Simulation summary

1. ordered Sn0.5Si0.5Se2 (space group #112): r²SCAN and r²SCAN+rVV10 (remark: signs depend on the cell's orientation) ionic contribution to the electro-optic coefficient r41 -1.57 pm/V, ionic contribution to the electro-optic coefficient r63 -0.77 pm/V
2. ordered Cd0.5Zn0.5Te (space group #122): r²SCAN and r²SCAN+rVV10 (remark: signs depend on the cell's orientation) ionic contribution to the electro-optic coefficient r63 -0.53 pm/V, ionic contribution to the electro-optic coefficient r41 -0.39 pm/V
3. La2Si2O7 (space group P1): r²SCAN (remark: signs depend on the cell's orientation) ionic contribution to the electro-optic coefficient r11 0.83 pm/V, ionic contribution to the electro-optic coefficient r21 -0.72 pm/V, ionic contribution to the electro-optic coefficient r22 -0.66 pm/V, ionic contribution to the electro-optic coefficient r33 0.67 pm/V, ionic contribution to the electro-optic coefficient r51 -0.47 pm/V, ionic contribution to the electro-optic coefficient r62 -0.33 pm/V
4. austinite (calcium zinc arsenate hydroxide): r²SCAN (remark: signs depend on the cell's orientation) ionic contribution to the electro-optic coefficient r41 -0.06 pm/V, ionic contribution to the electro-optic coefficient r52 -0.08 pm/V, ionic contribution to the electro-optic coefficient r63 -0.10 pm/V